DFT results

With DFT (r2SCAN), we obtain for Zn$_2$Au$_3$Mg (space group P4/mmm) a Fermi-level DOS including spin-orbit effects of 0.23 per eV per atom.